Computed values

Within PBEsol, Ba3GaO4F (space group I4/mcm) is found to have a cell volume per atom of 16.8 A^3/atom.